Computed values

Within r²SCAN, Ba8Rh3Au2 in C2/m is found to have a N(EF) of 0.54 per eV per atom.